First-principles data

| crystal | symmetry | functional | mean atomic volume [Å^3/atom] |
|---|---|---|---|
| Bi₄Pt₃Te₂ | #4 | r²SCAN+rVV10 | 25.1 |
| TaMo2B2 | P4/mbm | r2SCAN | 11.8 |
| SnRhTi | #216 | r2SCAN | 19.4 |
| Zn₂Ge₂AsP₃ | #5 | r2SCAN | 20.5 |